Formula, Symmetry, Case, Functional, Remark, Result, measured
MnCoS2 (manganese cobalt sulfide), P-3m1, "(10-10) surface, 5.7 Å thick film", GGA-PBEsol, -, surface energy per unit area 0.55 J m-2, -
ordered Sc0.25In0.25Al0.5N, Pm, -, GGA-PBEsol, doubtful: the cell and its end members may not have kept one structure, excess enthalpy over a mechanical mixture of Pmn21 InAlN2 and Pmn21 ScAlN2 16.43 meV atom⁻¹, -
GeSi2, P3m1, "(11-20) surface, 7.9 Å film, hydrogen-capped", GGA-PBEsol, -, ionisation energy 4.59 eV, -
NiTiCl6 (nickel titanium chloride), R3, "freestanding sheet, 2-layer stack", GGA-PBEsol, doubtful, CBM effective mass 5.05 m_e, -
Ni3Al4 intermetallic, C2/m, "(001) surface, 6.2 Å thick film", GGA-PBEsol, -, density of states within about 0.2 eV of the Fermi energy 0.634 states/eV per atom, -
SnPtS4 (tin platinum sulfide), P2/m, "freestanding sheet, 1-layer slab", PBE+D3(BJ), -, cleaving energy 0.42 J m-2, -
TiNb2Al9 intermetallic, C2/m, "(100) surface, 13.6 Å thick film", DFT-LDA, -, density of states within about 0.2 eV of the Fermi energy 0.518 states/eV per atom, -
wurtzite InSb, P63mc, "(10-10) surface, 12.0 Å film", GGA-PBE, -, CBM depth below vacuum 3.71 eV, InSb (phase not stated): electron affinity 4.59 eV (77 K)